At the HSE06 hybrid DFT level, the cesium palladium nickel hydride Cs₂PdNiH₆ (P3̄m1) shows a Debye temperature derived from elastic moduli of 194.7 K. According to HSE06 hybrid DFT, the Ba-Cd compound BaCd₂ (Imma) has a Debye temperature derived from elastic moduli of 92.86 K. At the PET-OMat-S (machine-learned potential) level, the magnesium cobalt copper nitride Mg₂CoCuN₂ (Pmmm) shows a Debye temperature derived from elastic moduli of 480.1 K. According to r2SCAN meta-GGA, silver sulfide (Cmcm) has a Debye temperature derived from elastic moduli of 145.2 K. As measured, Ag2S (α, monoclinic, P21/c) has a Debye temperature of 70 K. At the r2SCAN meta-GGA level, Ca₂AsH (P4/nmm) shows a Debye temperature derived from elastic moduli of 415.2 K. According to r2SCAN meta-GGA, the vanadium nickel silicide VNiSi (Pnma) has a Debye temperature derived from elastic moduli of 576.6 K. At the r2SCAN meta-GGA level, the Li-Pt-Pd compound LiPtPd₂ (P4/mmm) (lattice parameters set to MgPtPd₂ values) shows a Debye temperature derived from elastic moduli of 266.2 K. At the r2SCAN meta-GGA level, the magnesium scandium tantalum oxide Mg₂ScTaO₆ (R3) shows a Debye temperature derived from elastic moduli of 615.7 K. At the GGA-PBEsol level, RuCu11 (C2/m) shows a Debye temperature derived from elastic moduli of 367.2 K. According to GGA-PBEsol, the barium yttrium sulfide Ba₇Y₃S₂ (Cmmm) has a Debye temperature derived from elastic moduli of 154.8 K. At the HSE06 hybrid DFT level, platinum digermanide (Pnnm) shows a Debye temperature derived from elastic moduli of 313.4 K. At the HSE06 hybrid DFT level, the tungsten arsenide WAs (Pnma) shows a Debye temperature derived from elastic moduli of 354.6 K.